* cubic MgLaYAl [F-43m]: PBEsol cell length a 7.465 Å, ρ_calc 4.456 g/cc, average nearest-neighbor distance ⟨d_NN⟩ 3.232 Å
* tetragonal ordered Hf0.5Ti0.5TaGe [I4mm]: r2SCAN cell length a 3.826 Å, lattice parameter c 14.49 Å, ρ_calc 11.48 g/cc, average nearest-neighbor distance ⟨d_NN⟩ 2.701 Å, mean interatomic distance between hafnium and its 5 nearest neighbouring atoms 2.744 Å